crystal, symmetry, system, functional, remark, result
C4H4N8, P21/c, at 4 GPa, r2SCAN+D3(BJ), doubtful, hole mass (harmonic mean over directions) 2.223 m_e
HfSe, Cmcm, -, r²SCAN, -, density of states within about 0.4 eV of the Fermi level 0.305 states/eV per atom
LaCrO3 (lanthanum orthochromite), R-3c, -, r2SCAN+rVV10, -, net magnetic moment 0.00 μB/atom
TiNiAgAl, F-43m, -, EAM (force field), -, volume 16.0 Å³/atom
Rh5Pt4, I4/mmm, "+1.5% uniaxial strain along [110], other dimensions held", PBEsol, -, "density of states within about 0.2 eV of the Fermi level 1.751 states/eV per atom; energy relative to the unstrained cell 4.070 meV/atom; uniaxial stress, positive in tension 6.129 GPa"
LuCuP2, P4/nmm, -, PBEsol, -, volume 15.5 Å³/atom
WNi3, P4/mmm, -, PBEsol, -, density of states within about 0.2 eV of the Fermi level 1.366 states/eV per atom; mean Fermi velocity 2.460 10⁵ m/s
In3AlP2Sb2, Amm2, -, PBEsol+D3(BJ), -, computed band gap 0.00 eV
MnAl3, P42/mnm, "+1.6% biaxial strain in the (001) plane, other dimensions held", MN15-L, -, net magnetic moment 0.49 μB/atom
Ca3Cu3Ga6Sn2Si, C2, -, r²SCAN, -, lattice constant a 5.949 Å; lattice constant b 10.93 Å; lattice constant c 9.479 Å; density 5.628 g/cm³; mean distance to the nearest neighbour 2.638 Å; β of the conventional cell 107.8 °
FrKLuAgCl6, F-43m, -, r²SCAN, -, mean electron effective mass 0.36 m_e
cubic ScPb2TaO6, Fm-3m, at 12 GPa, AM05, -, mean electron effective mass 0.26 m_e